crystal & space group & system & functional & remark & direct non-radiative multiphonon capture cross-section for electrons at 450 K, defect initially in charge state +1 [cm²] \\
\hline
4H-SiC & P6_3mc & Ru_i defect, net spin 1 μB at charge +1 and 0 μB at charge 0, in a metastable form at charge 0 & HSE06 + one-dimensional multiphonon theory & one charge is never the lowest (negative U); a lower electronic state was found; the carrier changes its orbital on the way; from an extrapolated curve; such values missed their lab check badly, and real capture can be far faster & 2.8e-14 \\